DFT results

With PBEsol ΔSCF on r2SCAN+rVV10 geometries, we obtain for an F atom (bonded to Mo; F-Mo 1.86 Å) of intact adsorbed MoF6 on O(2×1)/Mo(110) with threefold-hollow adsorption at θ_O = 0.5 (coverage 0.89 per nm²) (remark: not checked against measurements; partly dissociated, with a bond stretched by over 18%; at best metastable, as a reacted form is lower; a bond of the surface opens) a chemical shift of the fluorine 1s binding energy relative to fluorine bonded to molybdenum in MoF6 vapour, corrected by adding the work function of the adsorbate-free surface of -4.22 eV.